Calculated properties

NaScIn2Cl6 [R3], Mg substituting for In (site 2 of 2), 1 in 8 | r²SCAN | average distance from the impurity site to the 6 nearest atoms: 2.565 angstrom | relative change in mean atomic volume: -1.939 %